Relaxed structures from a DFT study of Ge on Hf's site near the interface of amorphous HfO2 on amorphous SiO2

They can include metastable forms and reference structures, such as a clean host or a free molecule. Learned potentials proposed many of the starting structures, and made any amorphous part.

A periodic cell (GeHf79O300Si70, charge +1, net moment 1 μB), relaxed in HSE06:
450
Lattice="11 11 0 -11 11 0 0 0 24.3671" pbc="T T T"
O -4.036 14.676 0.003
Si -3.065 13.38 0.136
O 7.01 14.68 0.096
Hf -2.952 7.348 0.158
Hf -7.63 10.793 0.193
Si 7.986 13.391 0.208
Hf -3.187 18.374 0.195
O 0.639 8.786 0.351
O 1.249 14.171 0.372
O 1.222 3.296 0.57
Hf -6.648 7.61 0.844
O 0.934 19.748 0.788
Hf 4.169 7.447 0.899
O -4.01 12.277 0.915
O 7.024 12.285 1.007
O -1.742 13.837 1.014
O -1.695 2.815 1.086
Hf -0.389 4.647 1.148
O 2.121 11.118 1.075
Hf -0.563 15.698 1.102
O -4.732 8.042 1.209
O 6.046 7.981 1.238
Hf -0.23 10.35 1.294
O -9.255 11.308 1.328
O -1.931 8.733 1.383
O -2.256 5.872 1.539
Hf -3.769 10.057 1.465
O -2.351 16.816 1.471
O -2.207 19.693 1.461
Hf -0.097 21.559 1.523
Hf 7.235 10.166 1.569
O -7.436 9.331 1.79
O -6.944 11.919 1.835
O 3.956 12.957 1.802
O -2.038 11.127 1.883
O 9.009 11.148 2.042
Hf 1.944 13.039 1.982
O 3.115 8.824 2.117
Hf -8.66 13.173 2.053
O 0.652 16.82 2.226
O 0.665 5.863 2.291
O 3.383 6.414 2.447
O 3.452 17.772 2.433
O 0.126 12.164 2.467
O -6.807 14.343 2.555
O 4.718 14.76 2.607
O 5.48 10.831 2.733
Hf -5.311 12.927 2.704
Hf 5.735 13.008 2.768
O 0.141 1.33 2.889
O 0.262 9.116 2.898
O -5.152 10.786 2.92
Hf -1.758 12.85 3.013
O -3.579 13.991 2.965
O 7.433 14.098 3.024
O 0.085 20.191 3.042
Hf -1.762 1.934 3.132
Hf 1.539 18.672 3.103
O -1.148 4.138 3.23
Hf 1.728 7.573 3.203
O -1.177 15.113 3.176
Hf -3.047 5.038 3.289
O -3.419 9.138 3.304
Hf -3.092 15.942 3.285
O 1.522 3.438 3.412
Hf -1.594 8.308 3.41
O 7.412 9.324 3.418
Hf 3.505 10.259 3.446
Hf -7.29 10.453 3.45
O 1.419 14.32 3.383
Hf -1.785 19.396 3.453
Hf 4.052 5.035 3.737
O -4.901 5.731 3.729
O -4.993 16.504 3.655
O 2.436 11.899 3.795
Hf 4.129 16.324 3.758
O -8.418 12.046 3.891
Hf 0.424 4.982 4.342
O -8.291 8.777 4.348
O -2.774 11.595 4.299
Hf 0.424 15.978 4.267
O -2.706 17.752 4.313
O -0.127 18.101 4.298
O -2.559 6.725 4.418
O -0.044 7.102 4.393
O 8.091 11.687 4.359
O 2.197 16.997 4.539
O 2.23 5.935 4.638
O 2.635 8.7 4.622
O -5.582 12.675 4.649
O 5.494 12.582 4.731
Hf -4.332 10.114 4.82
Hf 6.47 10.334 4.896
Hf 1.151 1.958 4.991
O -0.893 13.273 5.041
Hf 1.232 12.955 5.078
O -0.985 2.311 5.15
O -6.34 10.173 5.17
O 4.489 10.188 5.161
O -1.613 9.138 5.291
O 3.931 14.906 5.289
O -7.107 14.852 5.377
O -3.282 15.468 5.409
O -1.672 20.124 5.35
O -3.307 4.477 5.489
O -4.845 8.217 5.474
O 6.09 8.283 5.471
O 4.516 6.293 5.593
O 4.503 17.33 5.599
O -10.71 11.166 5.69
O 0.362 11.169 5.717
Hf -4.428 17.345 5.668
O 1.29 3.846 5.834
Hf -4.392 6.289 5.783
O 1.325 14.89 5.777
O -0.773 16.298 5.937
O -0.776 5.291 6.039
Hf -1.744 11.312 6.021
Hf 9.192 11.314 6.046
Hf -6.894 8.412 6.132
Hf -1.121 7.293 6.19
Hf 4.094 8.371 6.175
Hf -1.129 18.296 6.171
Hf -6.521 13.169 6.347
Hf 4.527 13.26 6.373
Hf -1.839 14.601 6.522
Hf -1.864 3.605 6.602
Hf 2.769 5.138 6.613
O -3.663 10.667 6.643
O -8.555 12.622 6.618
O 2.511 12.669 6.627
Hf 2.768 16.155 6.58
O 7.281 10.665 6.683
O -2.908 17.823 7.038
O -2.881 6.852 7.109
O 0.497 8.012 7.147
O -2.561 12.829 7.079
O 8.401 12.82 7.143
O 0.472 19.044 7.105
Hf 0.819 21.089 7.246
O -8.222 9.716 7.333
Hf 0.836 10.043 7.269
O 2.786 9.717 7.403
O 3.137 18.031 7.418
O 3.193 6.996 7.493
O -6.076 11.531 7.525
O 4.917 11.588 7.539
O -5.049 13.857 7.589
O 5.972 13.916 7.628
O -1.178 10.337 7.753
O 9.803 10.363 7.766
O -5.92 8.736 7.879
O 5.088 8.76 7.92
O 3.467 14.707 7.931
O 0.015 3.05 8.019
O 3.452 3.667 7.961
O 0.061 14.05 7.955
O 1.267 16.508 8.003
O 1.287 5.495 8.055
O -5.116 5.798 8.062
O -5.139 16.776 8.087
Hf -4.186 11.968 8.195
Hf 6.799 11.997 8.256
O -2.136 15.29 8.38
Hf 1.848 2.248 8.501
O -2.174 4.267 8.487
Hf 1.865 13.244 8.537
O -10.094 11.465 8.705
O 0.912 11.475 8.695
Hf 1.704 7.404 8.822
Hf 1.681 18.418 8.776
Hf -6.954 10.34 8.945
Hf -3.183 17.036 8.924
Hf -3.165 6.052 8.978
Hf 4.06 10.334 8.967
Hf -5.854 14.999 9.236
Hf -0.158 15.626 9.207
Hf -0.153 4.63 9.255
O -1.175 6.489 9.304
Hf -6.072 7.375 9.338
Hf 4.925 7.359 9.342
Hf 5.144 15.026 9.268
O -1.179 17.489 9.253
O -7.65 12.266 9.494
O 3.363 12.277 9.518
O -7.797 8.479 9.646
O 0.445 8.953 9.57
O -4.876 10.44 9.569
O 6.132 10.458 9.589
O -2.549 12.126 9.609
O 0.435 19.939 9.558
O 3.21 8.481 9.689
Hf -0.891 10.817 9.728
Hf 10.108 10.821 9.743
O 8.452 12.146 9.658
O -4.05 7.608 9.818
O 6.962 7.596 9.797
O 3.837 5.774 9.942
O 3.847 16.777 9.922
O -5.01 13.198 10.05
O 5.985 13.218 10.066
O -4.101 4.643 10.203
O -4.06 15.602 10.152
O 1.407 3.536 10.278
O 1.405 14.531 10.263
O 1.108 6.284 10.522
O 1.104 17.264 10.469
O -1.92 9.285 10.646
Hf -3.019 13.88 10.596
Hf 7.989 13.918 10.608
O 9.09 9.274 10.655
O -1.148 14.685 10.848
O -1.145 3.703 10.899
Hf -0.564 7.699 10.911
Hf -0.579 18.669 10.883
Hf 7.08 9.345 10.991
Hf -3.93 9.362 10.993
O -6.979 14.63 11.003
O 3.999 14.639 11.019
O -0.176 11.925 11.142
O -0.154 0.909 11.155
O -7.084 10.579 11.245
O -5.864 8.337 11.284
O 5.151 8.336 11.285
O 3.921 10.581 11.269
Hf -6.793 12.663 11.389
Hf 4.206 12.667 11.414
Hf 2.611 16.081 11.441
Hf 2.624 5.058 11.458
Hf 0.291 2.625 11.9
O -2.004 6.672 11.91
Hf 0.286 13.631 11.898
O -2.02 17.625 11.864
Si -6.811 9.306 12.197
Si 4.205 9.297 12.209
O -3.651 10.9 12.157
O 7.355 10.882 12.158
O -8.613 12.897 12.345
O 2.373 12.883 12.352
O -3.134 13.434 12.458
O 7.861 13.424 12.46
O 0.364 7.949 12.595
O 0.377 18.833 12.566
O 5.449 12.549 12.915
O -5.558 12.563 12.902
O 1.054 4.356 12.966
O 3.51 5.888 13.014
O -3.729 8.22 12.987
O 7.282 8.193 12.956
O -8.077 8.712 12.996
O 2.954 8.697 13.03
O 1.011 15.364 12.985
O 3.49 16.932 12.984
Si -3.998 12.187 13.054
Si 7.012 12.168 13.056
Si -2.587 7.076 13.335
Si -2.6 18.023 13.292
O -5.782 9.741 13.405
O 5.241 9.724 13.413
O 0.335 1.942 13.781
Si -9.147 12.442 13.843
Si 1.836 12.414 13.848
O 0.323 12.931 13.779
O 1.926 10.839 13.981
O -9.054 10.868 13.967
Si 0.068 7.629 14.138
Si 6.194 8.645 14.134
O -3.3 16.826 14.108
Si 0.064 18.59 14.119
O -1.341 4.161 14.216
O -3.271 5.87 14.151
Si -4.829 8.679 14.151
O -1.534 7.819 14.322
Si -8.719 9.366 14.349
O -1.541 18.757 14.276
Si 0.25 4.572 14.408
Si 4.349 6.027 14.378
O -5.637 7.322 14.418
O 5.393 7.286 14.386
Si 2.314 9.352 14.384
O -1.35 15.186 14.369
Si 4.319 17.063 14.358
Si 0.252 15.574 14.458
O 0.426 6.152 14.631
O -3.559 11.914 14.58
O 7.463 11.883 14.579
O -5.937 15.588 14.628
O 5.062 15.635 14.571
O 0.451 17.15 14.699
O 2.8 13.106 14.917
O -8.203 13.159 14.912
O 0.946 19.672 14.911
O 1.002 8.634 14.972
Si -2.586 4.744 15.1
Si -2.628 15.802 15.178
O 7.082 9.342 15.286
O -3.945 9.391 15.301
O -7.642 9.334 15.543
O 3.4 9.356 15.578
O -3.784 3.813 15.696
Si -3.304 10.851 15.742
O 3.448 17.298 15.719
O 0.698 3.904 15.806
O 3.528 6.32 15.759
Si 7.636 10.822 15.758
O -3.787 14.818 15.775
O 0.737 14.884 15.835
Si 5.606 14.936 15.932
Si -5.407 14.886 15.996
O -1.745 10.909 16.206
O 4.968 13.48 16.241
O 9.152 10.893 16.341
O -6.08 13.438 16.311
O -1.848 5.384 16.38
Si -7.639 13.006 16.415
Si 3.437 13.002 16.394
O -2.018 16.624 16.428
O 0.363 12.421 16.844
O 0.238 1.479 16.852
O -7.972 11.526 16.939
Si -7.662 9.959 17.028
O 6.703 11.231 17
O 3.21 11.532 16.987
Si 0.849 2.98 17.116
Si 3.358 9.946 17.078
O -4.092 11.285 17.073
Si 0.941 13.938 17.122
Si 4.285 6.225 17.197
O -5.947 15.79 17.244
O 5.062 15.849 17.177
Si 4.156 17.206 17.181
O 2.45 2.936 17.383
O 5.508 7.27 17.389
Si -0.947 11.643 17.419
O 2.541 13.931 17.371
O -5.774 7.383 17.463
Si 9.963 11.701 17.494
O -6.213 9.887 17.637
O 4.73 9.702 17.833
Si -2.124 5.705 17.925
O -3.453 6.546 18.04
O -8.627 9.079 17.972
O 2.293 9.13 17.975
Si -2.039 16.762 18.028
Si 6.129 10.349 18.201
Si -4.821 10.378 18.166
O -1.796 12.787 18.218
O 9.081 12.85 18.248
O 3.2 6.588 18.334
O 3.034 17.465 18.323
O 0.096 3.511 18.459
O -0.885 6.551 18.474
Si -4.582 7.522 18.541
O -3.999 9.03 18.519
O 0.219 14.433 18.489
O -0.714 17.532 18.525
O 7.038 9.064 18.572
O -0.599 10.541 18.558
O -3.273 17.589 18.561
Si 6.48 7.544 18.651
O 10.382 10.689 18.688
O -2.225 15.313 18.695
O -2.359 4.365 18.784
Si 2.552 7.914 19.025
Si -1.27 14.084 19.042
Si 2.598 18.875 19.038
Si -1.368 3.14 19.072
O -5.041 11.251 19.485
O 5.963 11.307 19.467
O 1.166 7.506 19.658
O 1.239 18.634 19.824
Si -0.374 7.184 19.85
Si -0.315 18.275 19.898
O -5.042 7.107 20.04
Si -1.119 10.159 20.041
O 5.77 7.204 20.061
O -7.298 8.375 20.131
O -1.158 8.562 20.195
Si 9.859 10.245 20.156
O -1.14 19.639 20.186
O 3.49 8.427 20.254
O -2.57 10.772 20.362
O 8.375 10.789 20.484
Si -3.972 11.513 20.64
O -1.37 2.894 20.688
Si 6.968 11.546 20.686
O -3.794 13.099 20.748
O -1.33 13.868 20.66
O 7.166 13.127 20.826
Si -6.232 7.562 21.038
O -0.579 6.121 21.062
Si 4.594 7.589 21.093
O -0.092 10.807 21.128
O -0.6 17.279 21.146
O 10.84 10.87 21.288
Si -2.659 13.862 21.595
O 3.969 17.298 21.639
Si -2.675 2.873 21.656
O 3.865 6.281 21.696
O -4.613 10.964 22.002
O 6.212 11.024 22.002
O -3.207 15.329 21.968
O -3.208 4.341 22.055
O -5.558 8.494 22.204
O 5.277 8.538 22.232
O 0.979 12.916 22.356
O 0.929 7.571 22.476
Si 0.448 11.386 22.503
O -5.828 15.196 22.526
Si -0.388 6.583 22.607
O 2.567 15.187 22.636
O 0.937 1.861 22.651
O 2.55 4.076 22.693
Si -10.621 11.329 22.726
O 5.181 15.239 22.673
Si -0.509 17.716 22.7
O 0.84 18.66 22.746
Si 3.842 5.09 22.807
O 1.839 10.317 22.827
Si 3.868 16.182 22.812
Si -4.82 9.72 22.967
Si 5.834 9.842 22.988
O -2.495 13.046 23.007
O -1.665 7.404 23.081
O -9.306 10.311 23.067
O 8.512 13.049 23.066
Si -4.37 15.612 23.073
Si -4.343 4.631 23.185
O -1.782 18.54 23.199
Si 1.969 13.837 23.275
Si 1.949 2.81 23.503
Si 1.579 8.63 23.475
O 3.199 12.774 23.527
O -4.317 17.135 23.524
O -4.271 6.151 23.643
O -0.214 5.391 23.705
O -0.353 16.435 23.689
Si 1.566 19.719 23.676
O 3.092 8.352 23.826
O -7.821 8.621 23.816
O -3.468 9.331 23.767
O -0.393 11.188 23.824
O 7.109 9.494 23.933
O 4.693 10.454 24.023
O 10.439 11.022 23.973
Ge 3.094 11.099 23.982
O -7.896 12.834 24.095
O -5.7 10.264 24.231
O 3.864 16.95 24.219
O 3.917 5.741 24.268

A periodic cell (GeHf79O300Si70), relaxed in HSE06:
450
Lattice="11 11 0 -11 11 0 0 0 24.3671" pbc="T T T"
O 4.049 5.691 0.007
O -3.969 14.66 0.042
Ge 3.379 11.361 0.123
O 6.943 14.641 0.059
Hf -3.04 7.344 0.15
Si -3.005 13.353 0.155
Si 7.983 13.396 0.188
Hf -3.12 18.374 0.169
Hf -7.773 10.754 0.26
O 1.261 14.297 0.519
O 0.783 19.642 0.46
O 1.146 3.318 0.562
O 0.842 8.845 0.586
Hf 4.231 7.466 0.931
Hf -6.719 7.604 0.877
O -3.95 12.227 0.914
O 1.842 11.384 1.024
O 7.058 12.253 0.963
O -1.69 13.811 1.034
O -1.717 2.852 1.077
Hf -0.412 4.723 1.129
Hf -0.464 15.666 1.12
O -4.826 8.039 1.225
O 6.143 7.985 1.228
Hf -0.21 21.242 1.211
O -9.501 11.277 1.319
O -2.033 8.643 1.411
Hf -0.047 10.517 1.351
O -2.02 19.758 1.373
O -2.323 5.798 1.463
Hf -3.698 10.068 1.499
O -2.339 16.851 1.451
Hf 7.363 10.184 1.557
O 4.024 11.964 1.747
O -7.647 9.263 1.86
O -1.929 11.115 1.945
O -7.07 11.844 1.884
O 9.16 11.2 1.998
O 3.247 9.008 2.111
Hf -8.756 13.173 2.077
Hf 2.239 13.196 2.107
O 0.588 5.981 2.289
O 0.63 16.856 2.283
O -6.753 14.281 2.438
O 3.349 6.537 2.483
O 3.438 17.698 2.472
O 4.142 14.39 2.572
O 0.222 12.346 2.675
Hf -5.316 12.888 2.683
Hf 5.672 12.993 2.739
O -5.195 10.759 2.902
O 5.804 10.823 2.899
O -3.593 13.955 2.936
O 0.188 20.067 2.919
O 0.22 9.222 2.977
O 7.4 14.036 2.992
O 0.292 1.802 3.054
Hf -1.704 1.962 3.114
Hf -1.725 12.873 3.051
O -1.146 4.17 3.241
Hf -3.063 5.007 3.233
Hf 1.737 7.745 3.204
O -1.204 15.133 3.175
Hf -3.171 15.933 3.176
Hf 1.629 18.605 3.226
O 1.905 3.794 3.303
O -3.428 9.178 3.337
O 7.565 9.199 3.332
Hf -1.604 8.348 3.405
Hf 3.698 10.409 3.438
O 1.462 14.436 3.438
Hf -1.672 19.277 3.423
Hf -7.335 10.457 3.498
Hf 3.844 4.912 3.609
O -4.99 5.524 3.641
O -5.084 16.423 3.604
Hf 4.044 16.138 3.714
O 2.551 12.017 3.854
O -8.445 12.062 3.942
O -2.707 17.665 4.248
Hf 0.439 5.094 4.293
O -2.636 6.715 4.32
O -2.8 11.611 4.324
O 8.197 11.625 4.337
Hf 0.353 15.98 4.324
O -0.066 7.181 4.414
O -0.1 18.089 4.411
O -8.281 8.76 4.465
O 2.678 8.828 4.61
O -5.608 12.666 4.636
O 2.184 16.966 4.581
O 2.201 6.063 4.68
O 5.401 12.715 4.658
Hf -4.357 10.14 4.837
Hf 6.643 10.158 4.858
Hf 1.113 1.982 5.037
Hf 1.175 12.985 5.04
O -0.947 13.329 5.088
O -1.022 2.32 5.21
O -6.355 10.182 5.199
O 4.656 10.195 5.167
O -1.676 9.136 5.329
O 3.875 14.889 5.324
O -1.689 20.061 5.311
O -4.862 8.21 5.444
O 6.148 8.224 5.424
O -7.079 14.907 5.375
O -3.357 15.42 5.374
O -3.32 4.469 5.452
O 4.498 6.336 5.631
Hf -4.481 17.256 5.575
O 4.5 17.299 5.562
O 1.278 3.883 5.747
Hf -4.415 6.273 5.694
O -10.71 11.192 5.717
O 0.317 11.186 5.664
O 1.272 14.889 5.828
O -0.785 5.335 6.003
Hf -1.778 11.313 6.042
O -0.836 16.288 6.003
Hf -6.886 8.384 6.133
Hf 9.19 11.394 6.084
Hf -1.13 7.334 6.214
Hf 4.125 8.391 6.157
Hf -1.175 18.291 6.236
Hf -6.526 13.2 6.345
Hf 4.48 13.23 6.368
Hf -1.941 14.61 6.518
Hf -1.871 3.66 6.58
Hf 2.779 5.197 6.591
O -8.544 12.658 6.643
O 2.455 12.653 6.619
Hf 2.749 16.155 6.59
O -3.687 10.658 6.671
O 7.301 10.698 6.679
O -2.985 17.759 7.015
O -2.92 6.819 7.062
O -2.594 12.819 7.109
O 0.451 19.043 7.132
O 0.493 8.061 7.156
Hf 0.868 10.091 7.205
O 8.378 12.878 7.17
Hf 0.805 21.084 7.27
O -8.241 9.712 7.36
O 2.806 9.736 7.376
O 3.147 18.024 7.428
O 3.195 7.032 7.515
O -6.098 11.555 7.533
O 4.907 11.586 7.542
O -5.061 13.875 7.603
O 5.932 13.918 7.608
O -1.151 10.333 7.749
O 9.79 10.358 7.769
O -5.925 8.746 7.886
O 5.1 8.768 7.913
O 3.438 14.694 7.938
O 0.049 3.08 8.006
O 3.436 3.701 7.965
O 1.273 5.528 8.025
O 0.033 14.036 8.007
O 1.255 16.521 8.019
O -5.145 5.792 8.081
Hf -4.209 11.972 8.217
O -5.2 16.754 8.159
Hf 6.781 12.016 8.251
O -2.182 15.268 8.41
Hf 1.859 2.263 8.521
O -2.158 4.284 8.486
Hf 1.846 13.252 8.528
O -10.112 11.484 8.71
O 0.929 11.454 8.68
Hf 1.685 7.425 8.821
Hf 1.684 18.426 8.785
Hf -6.967 10.343 8.946
Hf -3.227 17.025 8.923
Hf -3.184 6.054 8.951
Hf 4.049 10.346 8.965
Hf -0.184 15.632 9.2
O -1.218 17.504 9.232
Hf -0.145 4.651 9.251
O -1.183 6.518 9.259
Hf -6.079 7.378 9.336
Hf 4.902 7.367 9.337
Hf -5.88 15.008 9.256
Hf 5.132 15.032 9.252
O -7.654 12.27 9.518
O 3.353 12.287 9.518
O 0.435 8.948 9.625
O -4.897 10.442 9.577
O 6.125 10.471 9.592
O -2.559 12.106 9.622
O 0.431 19.957 9.555
O -7.8 8.486 9.66
O 3.194 8.508 9.683
Hf -0.871 10.792 9.721
Hf 10.095 10.839 9.748
O 8.447 12.154 9.659
O -4.053 7.616 9.801
O 6.944 7.6 9.802
O 3.822 16.79 9.918
O 3.795 5.799 9.977
O -5.024 13.195 10.061
O 5.986 13.227 10.054
O -4.101 4.643 10.189
O -4.08 15.599 10.183
O 1.405 3.548 10.303
O 1.398 14.558 10.262
O 1.075 6.262 10.5
O 1.081 17.294 10.483
O 9.071 9.287 10.64
Hf -3.022 13.879 10.584
Hf 7.992 13.929 10.606
O -1.923 9.279 10.662
O -1.14 3.707 10.902
Hf -0.588 7.673 10.909
O -1.162 14.707 10.854
Hf -0.591 18.688 10.872
Hf -3.934 9.36 10.986
Hf 7.062 9.355 10.988
O -6.994 14.639 11.032
O 3.998 14.651 11.013
O -0.155 11.941 11.107
O -0.171 0.92 11.172
O -5.867 8.336 11.289
O 5.136 8.346 11.289
O -7.094 10.58 11.272
O 3.922 10.598 11.267
Hf -6.793 12.665 11.404
Hf 4.198 12.681 11.407
Hf 2.602 16.084 11.44
Hf 2.612 5.075 11.47
Hf 0.293 2.63 11.921
O -2.048 6.622 11.859
Hf 0.275 13.649 11.873
O -2.008 17.659 11.899
Si -6.807 9.302 12.212
Si 4.187 9.311 12.204
O -3.662 10.887 12.162
O 7.347 10.877 12.184
O 2.37 12.896 12.348
O -8.617 12.896 12.365
O -3.13 13.421 12.448
O 7.867 13.424 12.457
O 0.363 7.801 12.6
O 0.351 18.957 12.554
O -5.555 12.562 12.917
O 5.446 12.568 12.906
O 1.042 15.384 12.935
O 1.005 4.353 13.031
O 3.495 5.931 13.021
O -3.732 8.193 12.959
O 7.26 8.208 12.977
O -8.054 8.696 13.039
O 2.907 8.721 12.985
O 3.493 16.9 13.007
Si -3.995 12.18 13.053
Si 7.005 12.18 13.061
Si -2.622 7.013 13.29
Si -2.591 18.073 13.32
O -5.774 9.728 13.419
O 5.212 9.735 13.421
O 0.34 1.92 13.804
Si 1.805 12.42 13.827
O 0.308 12.983 13.762
O 1.799 10.838 13.91
Si -9.138 12.434 13.865
O -9 10.864 14.013
O -3.316 5.801 14.091
Si 0.041 7.559 14.15
Si -4.818 8.649 14.135
Si 0.066 18.651 14.101
Si 6.182 8.684 14.155
O -1.335 15.195 14.238
O -3.273 16.88 14.158
O -1.566 7.737 14.286
Si 2.231 9.368 14.326
O -1.536 18.825 14.298
O -1.363 4.153 14.389
Si 4.335 6.067 14.384
O -5.618 7.287 14.388
Si -8.677 9.359 14.397
Si 0.259 15.6 14.388
Si 4.33 17.034 14.374
Si 0.237 4.547 14.496
O 5.374 7.332 14.457
O -3.543 11.899 14.576
O 7.423 11.92 14.601
O -5.911 15.643 14.591
O 5.035 15.59 14.625
O 0.442 17.181 14.608
O 0.417 6.125 14.746
O 0.938 8.634 14.936
O 2.784 13.049 14.92
O -8.188 13.153 14.931
O 0.979 19.67 14.941
Si -2.576 15.779 15.124
Si -2.647 4.786 15.172
O -3.928 9.355 15.282
O 7.094 9.393 15.288
O 3.327 9.404 15.497
O -7.609 9.32 15.608
Si -3.363 10.833 15.748
Si 7.746 10.845 15.739
O -3.755 14.824 15.719
O -3.813 3.816 15.774
O 3.471 6.294 15.752
O 0.736 14.928 15.773
O 3.509 17.325 15.758
O 0.718 3.869 15.882
Si -5.367 14.934 15.945
Si 5.569 14.885 15.991
O 9.322 10.939 16.149
O -6.01 13.479 16.248
O -1.839 10.899 16.308
O 4.919 13.424 16.294
O -2.043 5.622 16.412
Si -7.546 13.014 16.401
Si 3.368 12.97 16.421
O -1.856 16.449 16.401
O 0.258 12.49 16.797
O 0.4 1.408 16.895
Si 3.393 9.953 17.006
O -4.287 11.249 16.997
O -7.767 11.533 16.967
O 3.053 11.519 17.031
Si -7.633 9.948 17.094
O 7.054 11.221 17.139
Si 0.873 13.988 17.074
Si 0.957 2.93 17.168
Si 4.16 6.17 17.218
O -5.91 15.834 17.198
O 5.021 15.786 17.24
Si 4.273 17.234 17.193
O 2.562 2.932 17.395
O -5.486 7.263 17.354
Si 10.058 11.65 17.418
O 2.469 13.943 17.353
O 4.898 9.888 17.465
Si -0.999 11.691 17.453
O 5.192 7.36 17.577
O -6.255 9.708 17.844
Si -2.042 5.751 18.011
O 2.491 9.032 17.962
O -8.705 9.16 18.01
Si -2.126 16.728 17.959
O -3.489 17.508 18.121
O -1.787 1.802 18.212
Si -4.842 10.342 18.189
Si 6.22 10.342 18.181
O -1.868 12.834 18.232
O 3.013 6.383 18.341
O 3.211 17.625 18.345
O 0.132 14.518 18.42
O 0.236 3.422 18.538
O -0.715 6.519 18.493
O -3.916 9.053 18.492
O -0.92 17.619 18.515
O -3.282 6.563 18.553
Si -4.505 7.548 18.606
O 10.327 10.539 18.566
O -0.553 10.65 18.609
O -2.219 4.306 18.683
Si 6.384 7.47 18.661
O 6.957 8.982 18.655
O -2.312 15.356 18.776
Si 2.63 7.821 19.03
Si -1.32 14.129 19.047
Si -1.267 3.084 19.061
Si 2.555 18.94 19.058
O -4.974 11.247 19.493
O 5.937 11.254 19.465
O 1.17 18.507 19.687
O 1.241 7.642 19.757
Si -0.293 7.243 19.871
Si -0.387 18.247 19.889
O -5.217 7.261 20.023
Si -1.035 10.219 20.1
Si 9.857 10.233 20.086
O 5.932 7.012 20.15
O 3.7 8.281 20.163
O -1.111 8.613 20.157
O -7.498 8.469 20.277
O -1.123 19.638 20.268
O -2.504 10.796 20.436
O 8.378 10.784 20.433
O -1.369 2.883 20.678
Si -3.926 11.509 20.672
Si 6.962 11.522 20.668
O -1.296 13.88 20.66
O -3.76 13.099 20.772
O 7.166 13.105 20.792
O -0.513 6.213 21.104
Si 4.725 7.487 21.13
Si -6.357 7.649 21.086
O 10.898 10.962 21.099
O -0.659 17.207 21.105
O 0.011 10.845 21.171
Si -2.688 2.869 21.627
Si -2.612 13.848 21.614
O 3.907 17.338 21.676
O 3.937 6.241 21.783
O -3.255 4.327 22.018
O -4.614 10.978 22.017
O 6.234 11.017 22.006
O -3.154 15.313 21.997
O -5.628 8.537 22.241
O 5.372 8.505 22.228
O 0.922 18.566 22.511
O 0.955 1.874 22.61
Si -0.398 6.708 22.648
O 0.847 7.763 22.599
Si -10.605 11.342 22.577
Si 0.561 11.299 22.613
O 1.069 12.863 22.564
O -5.772 15.154 22.587
O 5.127 15.243 22.633
O 2.515 15.215 22.684
Si -0.466 17.663 22.652
O 2.602 4.069 22.777
Si 3.828 16.197 22.825
Si 3.912 5.058 22.907
O -9.306 10.297 22.921
Si -4.912 9.773 23.009
Si 5.876 9.826 22.994
O 1.903 10.314 22.96
O -2.445 13.031 23.022
O 8.519 13.072 23.045
O -1.752 7.429 23.078
Si -4.309 15.59 23.106
Si -4.391 4.613 23.15
O -1.698 18.533 23.178
Si 1.976 13.888 23.43
Si 1.573 19.673 23.445
Si 1.916 2.815 23.535
O -4.24 17.125 23.515
O -4.331 6.126 23.622
Si 1.661 8.736 23.588
O -0.199 5.494 23.72
O 10.377 10.967 23.742
O -0.294 16.426 23.695
O 3.137 8.209 23.841
O -7.853 8.608 23.803
O -3.573 9.356 23.825
O -0.452 11.058 23.817
O 7.178 9.509 23.925
O 3.298 13.004 23.865
O 4.73 10.391 24.036
O -5.85 10.331 24.211
O -7.994 12.808 24.194
O 3.854 16.933 24.253
